DFT results

At the HSE06 on r2SCAN geometries level, the recoil ejection of O from the surface of rearranged form of fluorinated β-Ga2O3(010), with terminal F and bridging F (velocity given to the O atom at 50° from the outward normal, random unshadowed azimuth, O-Ga bonds to the surface: 3, 1.75 Å beneath the highest atom, 1.37 nm² cell, T = 0 K) (remark: not checked against measurements) shows a frozen-atom removal energy (to take neutral O far away with every atom frozen) of 7.76 eV.
According to RPBE on r2SCAN geometries, the recoil ejection of F from the surface of rearranged form of fluorinated wurtzite ZnO(10-10), with F (kick along the outward normal to the F atom, which has 2 F-Zn bonds to the surface and is outermost, 1.34 nm² cell at 0 K) (remark: not checked against measurements) has a frozen-atom removal energy (to take neutral F far away with every atom frozen) of 4.99 eV.
According to HSE06 on r2SCAN geometries, the recoil ejection of MgF3 from the surface of fluorinated MgO(111), with 13.1 bridging F per nm² (whole MgF3 group kicked away from the surface along its normal, ligands shared with neighbours included, 3 Mg-O and 6 F-Mg surface bonds, Mg 0.96 Å below the topmost atom, 0.91 nm² slab cell at 0 K) (remark: not checked against measurements) has a frozen-atom removal energy (to take neutral MgF3 far away with every atom frozen) of 14.92 eV.
According to HSE06 on r2SCAN geometries, the recoil ejection of F from the surface of Si(110), with one H on each top Si atom, then modified (H replaced by F: 2.4 per nm²) (kick along the outward normal to the F atom, which has 1 F-Si bond to the surface and is outermost, 1.25 nm² cell at 0 K) (remark: the same calculation in r2SCAN missed its lab check on differences between elements' cohesive energies) has a frozen-atom removal energy (to take neutral F far away with every atom frozen) of 5.68 eV.